Computed values

Task: estimate the r²SCAN+rVV10 with HSE06 band edges result for Ti3InN (110) on top of LaSb5O12 (10-14) (remark: this method failed a lab check: a barrier's change between two metals on one substrate).
Answer: electron barrier 1.59 eV and hole barrier 3.12 eV

Q: What does r²SCAN+rVV10 give for a hafnium (0001) coating on calcium oxide (001) (remark: this method failed a lab check: a work of adhesion's change between two substrates)?
A: The work of separation is 1.09 J/m², the work of adhesion (at most twice the metal's surface energy) is 1.09 J/m² and the contact angle is 120 degrees.

Q: What does DFT-r2SCAN give for a-SiO2 with a Pb3Mg metal gate (remark: a learned potential made the glass)?
A: The effective work function is 3.724 eV, the work function of the parted electrode is 3.777 eV and the unrelaxed work of separation is 0.283 J/m².

Q: What does r²SCAN+rVV10 with HSE06 band edges give for indium phosphide (110)/hafnium trisulfide (001)?
A: The valence offset (film less substrate) is 1.12 eV and the conduction offset (film less substrate) is 0.57 eV.

Task: estimate the r²SCAN+rVV10 with HSE06 band edges result for a palladium (001) coating on layered boron nitride-structured boron nitride (0001).
Answer: electron barrier 3.24 eV

Q: What does r²SCAN+rVV10 with HSE06 band edges give for AlInAs2 (001) [zincblende (100)]/Ba3TiS5 (001)?
A: The valence offset (film less substrate) is -0.23 eV and the conduction offset (film less substrate) is -1.03 eV.

Q: What does a dielectric-dependent hybrid+SOC give for the interface of lanthanum scandate with calcium zirconate, (001) orientation, at the in-plane lattice constant of LaScO3 (remark: this method failed a lab check: barrier for electrons)?
A: The electron barrier from the first layer into the second is -0.583 eV.

Q: What does r²SCAN+rVV10 give for the neodymium monoselenide (100)/indium nitride (11-20) interface?
A: The shortest distance across is 2.40 Å and the interface dipole is -1.57 eV.

Q: What does r²SCAN+rVV10 give for the PdCoO2 (0001)/calcium metaantimonate (11-20) interface?
A: The shortest distance across is 1.95 Å and the interface dipole is -2.03 eV.

Q: What does r²SCAN+rVV10 give for the tungsten mononitride (0001)/BaMg2Bi2 (0001) interface?
A: The shortest distance across is 2.87 Å and the interface dipole is 2.20 eV.

Task: estimate the r²SCAN+rVV10 result for the tantalum hemicarbide (0001)/iridium (111) interface.
Answer: work of separation 6.71 J/m², shortest distance across 2.50 Å and contact potential -0.59 eV

Q: What does r²SCAN+rVV10 give for the hexagonal carbon (0001)/copper(I) chloride (110) interface (remark: this method failed a lab check: work of separation)?
A: The work of separation is 0.24 J/m².

Task: estimate the r²SCAN+rVV10 result for the Ti2AlC (0001)/magnesium germanium phosphide (110) interface.
Answer: shortest distance across 2.42 Å and interface dipole 0.49 eV

Q: What does r²SCAN+rVV10 with HSE06 band edges give for AlB2-type yttrium disilicide (10-10) on top of InGaP2 (001) [zincblende (100)] (remark: this method failed a lab check: a barrier's change between two metals on one substrate)?
A: The electron barrier is 0.41 eV and the hole barrier is 1.37 eV.

Task: estimate the dielectric-dependent hybrid r²SCAN result for cubic CdF2 in #225.
Answer: calculated band gap with spin-orbit coupling 7.83 eV
As measured, it has a band gap of 8.0 eV (cubic fluorite).

Q: What does r²SCAN+rVV10 give for the hexagonal gallium nitride (11-20)/BaAu2P4 (001) interface?
A: The shortest distance across is 1.78 Å.

Task: estimate the DFT-r2SCAN result for Cl interstitial at the rough Si(001)/SiO2 interface (1.69×10¹⁴ cm⁻²) (remark: another sort of site lies lower; a lone dopant may differ; an idealized interface; this method failed its lab check).
Answer: segregation energy (from the interior of Si) -2.52 eV and potential step from the dopant (rise of SiO2's bands against Si's) -0.34 eV

Task: estimate the r²SCAN with HSE06 band edges result for the Cu3Se2/InGaP2 (001) contact (remark: this method failed its lab check).
Answer: electron barrier 1.03 eV and hole barrier 0.71 eV

Task: estimate the r²SCAN+rVV10 with dielectric-dependent hybrid r²SCAN band edges result for indium arsenide (110)/InGaSb2 (100) [zincblende (110)] (remark: not checked against measurements).
Answer: valence offset (film less substrate) -0.67 eV and conduction offset (film less substrate) -0.44 eV

Task: estimate the r²SCAN+rVV10 result for the titanium (10-11)–1L-PtSe2 interface (remark: the sheet didn't stay whole).
Answer: unrelaxed work of separation 5.696 J/m², spacing 1.467 Å, work function of the contact 4.236 eV and change of vacuum level on adding the sheet 0.904 eV

Task: estimate the a dielectric-dependent hybrid+SOC result for the interface of Ba0.5Pb0.5Hf0.5Ti0.5O3 with lanthanum indate, (001) orientation, at the in-plane lattice constant of LaInO3 (remark: this method failed a lab check: barrier for electrons).
Answer: electron barrier from the first layer into the second 0.904 eV

Task: estimate the r²SCAN+rVV10 with HSE06 band edges result for magnesium oxide (100)/germanium (100) (remark: this method missed its lab check).
Answer: conduction offset (film less substrate) 4.35 eV
Experimentally, the interface of Ge with MgO has a conduction band offset of 3.48 eV (MgO's edge is the higher, from measured valence offset and band gaps 7.83 and 0.67 eV, XPS core-level).

Q: What does r²SCAN+rVV10 give for an iridium (001) coating on Pb-terminated lead titanate (100) (remark: this method failed a lab check: a work of adhesion's change between two substrates)?
A: The work of separation is 1.23 J/m², the work of adhesion (at most twice the metal's surface energy) is 1.23 J/m² and the contact angle is 131 degrees.

Q: What does DFT-r2SCAN give for the pentatitanium trisilicide/zinc oxide (10-10) contact?
A: The interface energy is -0.22 J/m².

Task: estimate the DFT-r2SCAN result for a-Al2O3 with a crystalline MoWC2 metal gate, with 4.5 O/nm² at the interface (remark: a learned potential made the glass).
Answer: work function of the parted electrode 5.282 eV

Q: What does r²SCAN+rVV10 with HSE06 band edges give for orthorhombic barium titanate (100)/thallium indium disulfide (0001)?
A: The valence offset (film less substrate) is -3.09 eV and the conduction offset (film less substrate) is -0.35 eV.

Q: What does r²SCAN+rVV10 with HSE06 band edges give for Ga2AsP (100) [zincblende (110)]/silicon (110) (remark: not checked against measurements)?
A: The valence offset (film less substrate) is -0.03 eV and the conduction offset (film less substrate) is 0.62 eV.

Q: What does r²SCAN+rVV10 give for Fm-3m ScSb(100) on R-3m B6P(10-11)?
A: The shortest distance across is 2.33 Å and the interface dipole is -1.32 eV.

Task: estimate the r²SCAN+rVV10 result for the copper aluminum disulfide (103)/distrontium germanide (100) interface.
Answer: work of separation 1.47 J/m², shortest distance across 2.27 Å and interface dipole 3.00 eV

Task: estimate the r²SCAN with HSE06 band edges result for the dizirconium silicide/silicon (100) contact, with interfacial S (remark: this method failed its lab check).
Answer: electron barrier 0.29 eV and hole barrier 0.83 eV

Q: What does r²SCAN+rVV10 give for the platinum (100)/indium sulfide (001) interface (remark: this method failed a lab check: work of separation)?
A: The work of separation is 1.80 J/m².

Task: estimate the DFT-r2SCAN result for a-Al2O3 with a crystalline RhRu metal gate (remark: a learned potential made the glass; this method failed its lab check).
Answer: effective work function 5.005 eV